Within transition-state theory on HSE06-D3(BJ)//r2SCAN+rVV10, bis(ethylcyclopentadienyl)ruthenium adsorbed on a full inhibitor layer of dichlorodimethylsilane (bound by SiMe2Cl2 + H* → SiC2H6Cl* + HCl; 2.8 per nm²) on amorphous SiO2 with 4.1 OH per nm² (1.45 nm² cell, gas at 10 Pa) (remark: not checked against measurements; one patch of a glass that a learned potential made; the slab has a lower form; with estimated vibrations) is found to have a log10 of the equilibrium fractional coverage by the intact molecule, ignoring reactions (250 °C) of -8.6.